First-principles data

When the gas-phase abstraction ScCp2Cl + H → ScCp2 + HCl is calculated with ωB97X-D3(BJ), the bond length r(Sc–Cl) (reactant 1, reacting bond) is 2.37 Å, the Mayer's bond order for the reacting scandium-chlorine bond in the first-listed reactant is 1.00 and the Hirshfeld charge of Sc in the first reactant is 0.44 e.